r2SCAN predicts that monoclinic CaHgTi2O6 (C2/c, monoclinic) has a mean Bader charge (Ca) of 1.65 e, a mean Bader charge (Hg) of 1.03 e, a mean Bader charge (Ti) of 2.27 e and a mean Bader charge (O) of -1.20 e. r²SCAN+rVV10 gives orthorhombic Ag3BiTe4 (Pmn2_1, orthorhombic) a bulk modulus of 40 GPa. r2SCAN predicts that orthorhombic Tm2Ni3B6 (Cmmm, orthorhombic) has a states at the Fermi level per eV per atom of its element (Tm 5d) of 0.42, a states at the Fermi level per eV per atom of its element (Ni 3d) of 0.52 and a states at the Fermi level per eV per atom of its element (B 2p) of 0.17. r²SCAN+U predicts that monoclinic AgNiF5 (C2/c, monoclinic) has a largest spin moment within a sphere of 1.68 μB and a best other order less best altermagnet of -4.4 meV per magnetic atom. r²SCAN+rVV10 gives rhombohedral Na3CdIn3Cl8 (R-3m, rhombohedral) an energy above hull of 50 meV/atom, a cohesive energy of 3.05 eV/atom and a density of 3.29 g/cm³. r²SCAN+rVV10 gives tetragonal Cs2RbTl2Br7 (I4/mmm, tetragonal) an interband ε2 (3 eV) of 1.1 and an interband ε2 (5 eV) of 0.75. r2SCAN predicts that Sc3Ir2Pt (P4/mmm) has an elastic constant (C11) of 256 GPa, an elastic constant (C12) of 105 GPa, an elastic constant (C13) of 143 GPa, an elastic constant (C33) of 231 GPa, an elastic constant (C44) of 76.4 GPa and an elastic constant (C66) of 70.0 GPa. r2SCAN gives tetragonal Ti3TaRh2 (P4/mmm, tetragonal) an absorption of a small sphere in water (400 to 700 nm) of 13 μm²/μm³ and an absorption of a small sphere in water (700 to 1350 nm) of 4.2 μm²/μm³.